Within r2SCAN+rVV10 with HSE06 band edges, Mg on Cu's site in AgCuCdSiTe4 (I-4) (in the growth that favours it most) is found to have a ΔE<sub>f</sub>(q = +1) with the Fermi energy at the VBM of 0.17 eV and a ΔE<sub>f</sub>(q = 0) with the Fermi energy at the VBM of 1.32 eV.
Within r2SCAN with HSE06 band edges, F on Se's site in Cu2CdSnSe2S2 (C2) (in the growth that favours it most) (remark: further charges may be stable) is found to have a ΔE<sub>f</sub>(q = +1) with the Fermi energy at the VBM of 0.61 eV and a ΔE<sub>f</sub>(q = -1) with the Fermi energy at the VBM of 2.22 eV.
Within r2SCAN with HSE06 band edges, Mo-site Ta in orthorhombic rubidium molybdenyl iodate (Pna2<sub>1</sub>) (in equilibrium with the host's decomposition products) is found to have a ΔE<sub>f</sub>(q = +1) with the Fermi energy at the VBM of 0.33 eV, a ΔE<sub>f</sub>(q = 0) with the Fermi energy at the VBM of 1.51 eV and a ΔE<sub>f</sub>(q = -1) with the Fermi energy at the VBM of 2.98 eV.
Within r2SCAN with HSE06 band edges, antisite N on the Al sublattice in wurtzite aluminium nitride (P6<sub>3</sub>mc) (at the chemical potential limit most favorable to the defect) (remark: further charges may be stable) is found to have a ΔE<sub>f</sub>(q = -4) with the Fermi energy at the VBM of 25.09 eV.